crystal & case & method & remark & shortest N–Si bond [Å] & largest bond length d(N–Si) [Å] & bond length between surface N and adsorbate Si [Å] \\
\hline
bare (0001) face of beta-Si$_{3}$N$_{4}$ & surface N atom (bonded to 2 Si, and to Si of the adsorbate; 0.3 Å below the adsorbate-free surface's top heavy atom) beside reacted Si2Cl6 (split into Cl4Si2 (on N and Si) and 2 × Cl (on Si)), 0.67 nm⁻² coverage & r²SCAN+rVV10 & the surface is metastable, as it has a lower form; other products may be lower & 1.72 & 1.75 & 1.81 \\